Simulation summary

| compound | space group | system | method | remark | result |
|---|---|---|---|---|---|
| Ru | No. 225 | (111)[11̄0] shear loading, all other σij = 0 | DFT (PBEsol) | the same calculation in r2SCAN missed its lab check; in r2SCAN an instability sets in before the peak | τ_ideal (true shear stress, first peak) 27.4 GPa |
| InP | No. 216 | ordered alloy with Ge on 1 of 8 In sites, In₇GeP₈ (F4̄3m), uncharged cell, pure shear stress on (111) along [112̄], other stresses zero | RPBE | not checked against measurements; earlier instabilities weren't tested | τ_ideal (true shear stress, first peak) 3.67 GPa; critical engineering shear strain at the stress peak 35 %; relative change in ideal shear strength τ_max vs. the pure host -16.7 % |
| AlTi | No. 123 | L1_0, shear on (001) along [100] with the remaining stress components relaxed to zero | RPBE | the same calculation in r2SCAN missed its lab check; in r2SCAN an instability sets in before the peak | τ_ideal (true shear stress, first peak) 14.8 GPa |
| BeSe | No. 216 | (111)[11̄0] shear loading, all other σij = 0 | HSE06 on r2SCAN geometries | the same calculation in r2SCAN missed its lab check | ideal shear strength (estimated at the r2SCAN peak strain) 10.6 GPa |
| WC | No. 187 | WC structure, sheared on the (112̄2) plane in the [1̄1̄23] direction, all other stresses zero | DFT (r2SCAN) | this method missed its lab check | τ_ideal (true shear stress, first peak) 78.0 GPa; ratio of ideal shear strength to shear modulus 0.235 |
| Ge | No. 227 | ordered alloy with Sn on 1 of 8 Ge sites, Ge₇Sn (P4̄3m), uncharged cell, pure shear stress on (111) along [112̄], other stresses zero | RPBE | not checked against measurements; earlier instabilities weren't tested | τ_ideal (true shear stress, first peak) 4.16 GPa; critical engineering shear strain at the stress peak 24.5 %; relative change in ideal shear strength τ_max vs. the pure host -15.6 % |
| InAs | No. 216 | (111)[11̄0] shear loading, all other σij = 0 | HSE06 on r2SCAN geometries | the same calculation in r2SCAN missed its lab check; a rough estimate, from a coarse k-mesh | ideal shear strength (estimated at the r2SCAN peak strain) 4.95 GPa |
| SnAg₃ | No. 59 | D0a, axes ordered b < c < a, shear system (010)[001] with the remaining five stress components relaxed | DFT (r2SCAN) | this method missed its lab check | τ_ideal (true shear stress, first peak) 2.20 GPa; ratio of ideal shear strength to shear modulus 0.072 |
| GaSb | No. 216 | (111)[1̄1̄2] shear loading, all other σij = 0 | DFT (PBEsol) | the same calculation in r2SCAN missed its lab check | τ_ideal (true shear stress, first peak) 5.59 GPa |
| Mo₅Si₃ | No. 140 | W₅Si₃ structure, sheared on the (110) plane in the [001] direction, all other stresses zero | DFT (PBEsol) | the same calculation in r2SCAN missed its lab check | τ_ideal (true shear stress, first peak) 17.0 GPa |
| AlV₂C | No. 194 | MAX phase, (0001)[21̄1̄0] shear, other stresses relaxed | RPBE | the same calculation in r2SCAN missed its lab check | τ_ideal (true shear stress, first peak) 13.8 GPa |
| BaTiO3 | P4mm | tetragonal perovskite structure, in shear on (011) along [100], other stresses relaxed | RPBE | the same calculation in r2SCAN missed its lab check; in r2SCAN the structure is unstable, or nearly so, even before it's strained; the structure may change to another form before the highest stress; earlier instabilities weren't tested; the crystal gives way abruptly | τ_ideal (true shear stress, first peak) 6.49 GPa |
| AlTi₂N | No. 194 | MAX phase, (101̄0)[1̄21̄0] shear, other stresses relaxed | DFT (r2SCAN) | this method missed its lab check | τ_ideal (true shear stress, first peak) 22.2 GPa; ratio of ideal shear strength to shear modulus 0.168 |
| Mo₃Si | No. 223 | Cr₃Si structure, sheared on the (011) plane in the [100] direction, all other stresses zero | DFT (r2SCAN) | this method missed its lab check; in r2SCAN an instability sets in before the peak | τ_ideal (true shear stress, first peak) 24.2 GPa; ratio of ideal shear strength to shear modulus 0.203 |
| Pd2Al3 | P-3m1 | D513 structure, in shear on (0001) along [-12-10], other stresses relaxed | RPBE | the same calculation in r2SCAN missed its lab check; the indices depend on the axes' setting, which may be turned 180° about c from the usual one | τ_ideal (true shear stress, first peak) 7.99 GPa |
| Sn₅Cu₆ | No. 15 | η′-phase structure, axes b < c < a, β = 98°, in shear on (110) along [1-10], other stresses relaxed | DFT (PBEsol) | the same calculation in r2SCAN missed its lab check; earlier instabilities weren't tested | τ_ideal (true shear stress, first peak) 5.61 GPa |